First-principles data

[DFT (PBE)] manganese(III) chloride, two-dimensional structure: mean NN distance = 2.318 angstrom, distance between the outermost atomic planes = 2.665 angstrom, lattice parameter a = 6.202 angstrom, mean distance d_avg of the 6 nearest atoms from the Mn site = 2.393 angstrom
[DFT (PBE)] Na6CSe [P-6m2], on the lattice of Na6CS: mean NN distance = 2.640 angstrom, mean distance d_avg of the 11 nearest atoms from the Se site = 3.129 angstrom
[DFT (PBE)] orthorhombic MnP [Pnma], +3% uniaxial strain along [010], other dimensions held: mean NN distance = 2.269 angstrom, shortest P nearest-neighbour distance = 2.269 angstrom, distance from P to its farthest first-shell neighbor = 2.680 angstrom
[DFT (PBE)] ZnCdP2S6, two-dimensional structure, +1% biaxial strain in its plane: mean NN distance = 2.181 angstrom, distance between the outermost atomic planes = 3.302 angstrom, shortest S nearest-neighbour distance = 2.055 angstrom, distance from S to its farthest first-shell neighbor = 2.055 angstrom
[DFT (PBEsol)] niobium [Im-3m], +1.5% biaxial strain in the (001) plane, other dimensions held: mean NN distance = 2.860 angstrom, shortest Nb nearest-neighbour distance = 2.860 angstrom, distance from Nb to its farthest first-shell neighbor = 2.860 angstrom
[rev-vdW-DF2] Sn8SSe7 [Cm], on the lattice of Ge8SSe7: mean NN distance = 2.694 angstrom, mean distance d_avg of the 3 nearest atoms from the Sn site = 2.728 angstrom
[DFT (PBEsol)] stannite Cu2MnSnS4 [I-42m], +1.5% biaxial strain in the (001) plane, other dimensions held: mean NN distance = 2.328 angstrom, shortest Sn nearest-neighbour distance = 2.474 angstrom, distance from Sn to its farthest first-shell neighbor = 2.474 angstrom
[DFT (PBEsol)] Fe4Co3Ni [P4/mmm], +3.38% shear strain between [100] and [001]: mean NN distance = 2.395 angstrom, shortest Co nearest-neighbour distance = 2.387 angstrom, distance from Co to its farthest first-shell neighbor = 2.457 angstrom
[DFT (PBE)] VWO5 [Pmn2_1], on the lattice of SnWO5: mean NN distance = 1.809 angstrom, mean distance d_avg of the 5 nearest atoms from the V site = 2.018 angstrom
[DFT (PBEsol)] CdHgZn2Se4 [P3m1], on the lattice of CdHgZn2S4: mean NN distance = 2.397 angstrom, mean distance d_avg of the 4 nearest atoms from the Se site = 2.434 angstrom
[DFT-LDA] strontium selenide [Fm-3m], +1.2% shear strain between [001] and [110]: mean NN distance = 3.067 angstrom, shortest Sr nearest-neighbour distance = 3.067 angstrom, distance from Sr to its farthest first-shell neighbor = 3.067 angstrom
[DFT (PBEsol)] CdZnAl4O8 [Cm], +1.12% shear strain between [010] and [100]: mean NN distance = 1.912 angstrom, shortest Zn nearest-neighbour distance = 1.945 angstrom, distance from Zn to its farthest first-shell neighbor = 1.992 angstrom
[DFT (PBEsol)] Ge2CO6 [C2], on the lattice of Si2CO6: mean NN distance = 1.538 angstrom, mean distance d_avg of the 4 nearest atoms from the Ge site = 1.748 angstrom
[DFT (PBE)] Ga3AlSb4 [R3m], +2% uniaxial strain along [0001], other dimensions held: mean NN distance = 2.705 angstrom, shortest Al nearest-neighbour distance = 2.706 angstrom, distance from Al to its farthest first-shell neighbor = 2.733 angstrom
[DFT (PBE)] CaCdSn2 [P4/mmm], +2.4% biaxial strain in the (001) plane, other dimensions held: mean NN distance = 3.353 angstrom, shortest Ca nearest-neighbour distance = 3.353 angstrom, distance from Ca to its farthest first-shell neighbor = 3.468 angstrom
[DFT (r2SCAN)] SnSi5Ge6 [Pm], +1.6% uniaxial strain along [100], other dimensions held: mean NN distance = 2.420 angstrom, shortest Si nearest-neighbour distance = 2.380 angstrom, distance from Si to its farthest first-shell neighbor = 2.480 angstrom